First-principles data

crystal	symmetry	system	method	shortest Pt···Pt pair distance d_min [Å]
triclinic Al4PtPd9	No. 1	dopant pair: middle	r2SCAN	3.994
triclinic PtNi8Si3	No. 1	distant dopant pair	r2SCAN	3.854
orthorhombic Al4Au7PtHf4	No. 44	dopant pair: middle	r2SCAN	4.627